MACE-MPA-0 (machine-learned potential) predicts that monoclinic Ru₂Co₂Ni₅ (space group C2/m, #12) has a volume per atom of 11.7 A^3/atom. optPBE-vdW predicts that orthorhombic CoAlPb (space group Pnma, #62) has a mean density of states in a window of roughly ±0.4 eV centred on E_F of 0.643 states/eV per atom.